Simulation summary

| compound | space group | case | functional | remark | result |
|---|---|---|---|---|---|
| orthorhombic TaVPt6 | Pmm2 | - | r²SCAN | - | DOS near E_F (about ±0.4 eV) 0.678 states/eV per atom; energy of mixing ΔE_mix (reference states: VPt3 and TaPt3, both in space group Pmmn) 4.755 meV per atom |
| trigonal CaCuAl | P31m | substitutional gallium impurity at the aluminum site, on 1 of 9 sublattice sites | HSE | - | DOS near E_F (about ±0.4 eV) 0.385 states/eV per atom |
| triclinic Y3NiAl3 | P-1 | neutral interstitial nickel, simulation box of 28 atoms | HSE | - | DOS near E_F (about ±0.4 eV) 0.605 states/eV per atom |
| Co3Ni8 | C2/m | - | HSE | - | DOS near E_F (about ±0.4 eV) 0.356 states/eV per atom; spin polarization near E_F -43.59 %; highest spin magnetic moment among all atomic sites 2.147 μ_B |
| tetragonal HgGeSb2 | I-42d | - | GGA-PBEsol | - | DOS near E_F (about ±0.4 eV) 0.142 states/eV per atom |
| cubic CaCu4In | F-43m | neutral vacancy on the copper sublattice, simulation box of 24 atoms | r2SCAN+SOC | - | DOS near E_F (about ±0.4 eV) 0.429 states/eV per atom |
| orthorhombic Nb2CN | Cmc21 | substitutional boron impurity at the nitrogen site, on 1 of 8 sublattice sites | HSE | - | DOS near E_F (about ±0.4 eV) 0.459 states/eV per atom |
| H-phase Ti2AlC | - | substitutional antimony impurity at the aluminum site, on 1 of 8 sublattice sites | HSE | - | DOS near E_F (about ±0.4 eV) 0.268 states/eV per atom |
| FeCoAl | P3m1 | neutral Fe-on-Co antisite (8-fold site), 36-atom cell | mBEEF | doubtful: a reported test of magnetic order or of stability may not show what is said of it | DOS near E_F (about ±0.4 eV) 0.549 states/eV per atom; spin polarization near E_F -28.51 %; net magnetic moment of the simulation cell (spin only) 40.9 μ_B |
| Sr3Pd7Si2 | C2/m | neutral Si vacancy, 36-atom cell | HSE | - | DOS near E_F (about ±0.4 eV) 0.294 states/eV per atom |
| monoclinic NiGeP3 | Cc | neutral boron interstitial, simulation box of 30 atoms | HSEsol | - | DOS near E_F (about ±0.4 eV) 0.249 states/eV per atom |
| LaSi | P21/m | - | v2-sregTM | - | DOS near E_F (about ±0.4 eV) 0.803 states/eV per atom |
| cubic LaCu7O12 | Im-3 | neutral vacancy on the copper sublattice (6-fold site), simulation box of 40 atoms | BEEF-vdW | - | DOS near E_F (about ±0.4 eV) 0.543 states/eV per atom |
| trigonal Co10NiCu | P3m1 | substitutional ruthenium impurity at the cobalt site (site 2 of 10), x_Ru = 10% | SOGGA | - | DOS near E_F (about ±0.4 eV) 1.023 states/eV per atom; spin polarization near E_F -40.53 %; net magnetic moment of the simulation cell (spin only) 14.35 μ_B; highest spin magnetic moment among all atomic sites 1.658 μ_B |
| 2H-NbS2 | - | substitutional chlorine impurity at the sulfur site, on 1 of 16 sublattice sites | r2SCAN+D3(BJ) | doubtful: the cells may differ in a second way, such as a distortion that only some of them made, so their differences needn't come from the stated change | DOS near E_F (about ±0.4 eV) 0.556 states/eV per atom |
| Hf4NiSi | P4/mcc | - | HISS | - | DOS near E_F (about ±0.4 eV) 0.660 states/eV per atom |